DFT results

With PBEsol, we obtain for Fe5Co4 in I4/mmm an E_form of 0.00 eV atom⁻¹.

Calculations on SmNbO4 in C2/c with PBEsol yield an E_form of -3.03 eV atom⁻¹.

In the lab, PbO (β (yellow)) shows a formation enthalpy of -51.94 kcal/mol, or -1.126 eV/atom (298 K). With PBEsol, we obtain for lead(II) oxide in P212121 an E_form of -1.06 eV atom⁻¹.

With r²SCAN, we obtain for CsRb3Li4Si2O8 in P1 an E_form of -2.43 eV atom⁻¹.

With PBEsol, we obtain for Fe4Co8SiGe3 in Pm-3m an E_form of -0.25 eV atom⁻¹.

Calculations on La2Pt8NiPd in P-6m2 with r²SCAN yield an E_form of -0.77 eV atom⁻¹.

Calculations on Nb3VO10 in Pm with r2SCAN+rVV10 yield an E_form of -2.79 eV atom⁻¹.

With r²SCAN, we obtain for CsS in P-62m an E_form of -1.13 eV atom⁻¹.